r2SCAN gives orthorhombic bismuth metasilicate in #36 a mean atomic volume of 14.0 Å^3/atom.
r2SCAN gives orthorhombic BaNiSn in #62 a mean atomic volume of 25.1 Å^3/atom.